Computed values

optB86b-vdW run on ordered Ge0.5Si2Sn0.5C2 (#8) (remark: doubtful) finished: near-Fermi-level density of states (DOS, window half-width ≈ 0.4 eV) = 0.102 states/eV per atom